| compound | space group | system | theory | remark | formation enthalpy [eV] |
|---|---|---|---|---|---|
| LaYAl2O6 | Imm2 | neutral V_Y center, 40-atom cell, μi = μi(pure element) | LAK | doubtful: it includes the strain energy of another functional's geometry | 12.76 |
| Ca6SnGeO2 | Fm-3m | neutral Sn_i center, 30-atom cell, μi = μi(pure element) | PET-OMat-S (machine-learned potential) | - | 2.18 |